DFT results

compound  case  method  remark  formation energy E_f with respect to gaseous CH4, H2O and H2 [eV]
CHOH on Cp-precovered Ru(0001) (1.9 Cp/nm²)  surface cell area 1.59 nm²  r2SCAN+rVV10//rev-vdW-DF2  the same calculation in rev-vdW-DF2 missed its lab check on clean surfaces; an adsorbed state may be short-lived  1.26